Computed values

Compound  System  Method  Remark  Result
bare Cu(111)  reaction Cu(hfac)2 → Cu(hfac)* + hfac* (Cu(hfac)2 = bis(hexafluoroacetylacetonato)copper) at a full inhibitor layer of butanethiol (bound by BuSH → C4H9S* + ½ H2; 6.1 per nm²), 1.48 nm² cell, gas at 10 Pa  transition-state theory on r²SCAN+rVV10  not checked against measurements; a surface atom is drawn up, over an unknown barrier; from a constrained structure, not a true saddle; with estimated vibrations  log10 of the first-order pre-exponential factor for reaction of the adsorbed species in s⁻¹ at 250 °C 14.0; log10(k/s⁻¹) from the adsorbed state at 250 °C -10.2
a-SiO₂/O-Co(CO)₂* with 4.1 OH nm⁻², formed via O-H* + CoCp(CO)2 → O-Co(CO)₂* + CpH  reaction Co(CO)2* + H2 → Co(CO)(H2)* + CO, A = 1.45 nm², P = 10 Pa  transition-state theory on rev-vdW-DF2//r²SCAN+rVV10  not checked against measurements; a lower path may exist; no saddle was found; one patch of a glass that a learned potential made; the precursor's own reaction is doubtful; the slab has a lower form  lg of the reactive collision probability at the surface at 250 °C -13.6
W (110), bare  reaction ZrCp(NMe2)3 → Zr(C5H5)(NMe2)2* + NMe2* (ZrCp(NMe2)3 = (cyclopentadienyl)tris(dimethylamido)zirconium) at a full inhibitor layer of butanethiol (bound by BuSH → C4H9S* + ½ H2; 6.1 per nm²), less one molecule per cell,, slab cell with a surface area of 1.48 nm²  rev-vdW-DF2//r²SCAN+rVV10  not checked against measurements; a surface atom is drawn up, over an unknown barrier; from a constrained structure, not a true saddle; the reference layer relaxed to a lower form  transition-state level, with the zero of energy at the separated reactants 6.15 eV; energy barrier with respect to the adsorbed state 6.70 eV; increase in TS energy caused by the inhibitor, relative to the uninhibited surface, each at its best site 8.82 eV
amorphous HfO₂ slab terminated by 6.7 F per nm²  reaction Ru(tmm)(CO)3 → Ru(tmm)(CO)2* + CO (Ru(tmm)(CO)3 = tricarbonyl(trimethylenemethane)ruthenium), A = 1.19 nm², P = 10 Pa  transition-state theory on r²SCAN+rVV10  this method missed its lab check on sticking probabilities; one patch of a glass that a learned potential made; the slab has a lower form  Arrhenius activation energy of the reaction from the adsorbed state at 250 °C 1.69 eV; log10 of the first-order pre-exponential factor for reaction of the adsorbed species in s⁻¹ at 250 °C 12.8; log10(k/s⁻¹) from the adsorbed state at 250 °C -3.5; decadic logarithm of the reverse reaction rate constant, k in s⁻¹, at 250 °C 11.7; lg of the reactive collision probability at the surface at 250 °C -11.9
TiN(100) (clean surface)  reaction Ru(tmm)(CO)3 → Ru(tmm)(CO)2* + CO* (Ru(tmm)(CO)3 = tricarbonyl(trimethylenemethane)ruthenium) at a full inhibitor layer of 1-octanethiol (bound by OctSH → C8H17S* + ½ H2; 5.6 per nm²), less one molecule per cell,, slab cell with a surface area of 1.78 nm²  r²SCAN+rVV10  not checked against measurements; a higher saddle may lie on the way; from a constrained structure, not a true saddle; the reference layer relaxed to a lower form  transition-state level, with the zero of energy at the separated reactants 2.02 eV; increase in TS energy caused by the inhibitor, relative to the uninhibited surface, each at its best site 2.79 eV
Ru (0001), bare  reaction Hf(MeCp)2Me2 → HfC7H10* + C6H7* + CH3* (in which further bonds part too; Hf(MeCp)2Me2 = dimethylbis(methylcyclopentadienyl)hafnium), A = 1.57 nm², P = 10 Pa  transition-state theory on r²SCAN+rVV10  this method missed its lab check on sticking probabilities; a higher saddle may lie on the way; a lower path may exist; other bonds change too; the adsorbed molecule has a nearly broken bond; the saddle may be that of another motion  common logarithm of the net per-site reaction rate in s⁻¹ at 150 °C, competition from other reactions ignored 4.1; common logarithm of the net per-site reaction rate in s⁻¹ at 250 °C, competition from other reactions ignored 4.1; common logarithm of the net per-site reaction rate in s⁻¹ at 350 °C, competition from other reactions ignored 4.0; common logarithm of the net per-site reaction rate in s⁻¹ at 450 °C, competition from other reactions ignored 4.0
hydroxylated wurtzite ZnO(0001) (5.6 bridging OH/nm²)  reaction O-H* + Hf(NMe2)4 → O-Hf(NMe2)3* + HNMe2 (Hf(NMe2)4 = tetrakis(dimethylamido)hafnium) at a full inhibitor layer of butanethiol (bound by BuSH + OH* → C4H9S* + H2O; 5.5 per nm²), less one molecule per cell,, A = 1.44 nm², P = 10 Pa  transition-state theory on r²SCAN+rVV10  not checked against measurements; a higher saddle may lie on the way; the polar slab has an unscreened field; with estimated vibrations  log10 of the first-order pre-exponential factor for reaction of the adsorbed species in s⁻¹ at 250 °C 7.7
clean (001) surface of C54-TiSi₂  reaction Hf(NMe2)4 → Hf(NMe2)3* + NMe2* (Hf(NMe2)4 = tetrakis(dimethylamido)hafnium) at a full inhibitor layer of (dimethylamino)trimethylsilane (bound by SiMe3(NMe2) → SiC3H9* + C2H6N*; 1.3 per nm²), less one molecule per cell,, A = 1.57 nm², P = 10 Pa  transition-state theory on optB88-vdW//r²SCAN+rVV10  not checked against measurements; the slab has a lower form; with estimated vibrations  Arrhenius activation energy of the reaction from the adsorbed state at 250 °C 0.66 eV; log10(k/s⁻¹) from the adsorbed state at 250 °C 6.7
non-crystalline Al₂O₃ with 7.2 surface OH groups per square nanometer  MoO2Cl2 adsorbed on a full inhibitor layer of (dimethylamino)dimethyl(octyl)silane (bound by SiMe2(nOct)(NMe2) + H* → SiC10H23* + C2H7N; 2.7 per nm²), less one molecule per cell,, A = 1.11 nm², P = 10 Pa  transition-state theory on r²SCAN+rVV10  not checked against measurements; it binds more strongly between the inhibitors; one patch of a glass that a learned potential made; rates may be too high at low temperature; the slab has a lower form; with estimated vibrations  log10(equilibrium coverage) of the molecularly adsorbed species at 400 °C, as a fraction of sites and with reactions neglected -9.5